SrPb₂Bi (P4/mmm), (110)-plane biaxial strain: -1.6% / LDA (VWN) / electronic DOS in a window of about ±0.2 eV centered on the Fermi energy 0.571 states/eV per atom / mean Fermi speed 6.147 10⁵ m/s